First-principles data

HSE06 run on TaPt₆Ga intermetallic (#123) finished: D(E) averaged from about 0.4 eV below to about 0.4 eV above E_F = 0.179 states/eV per atom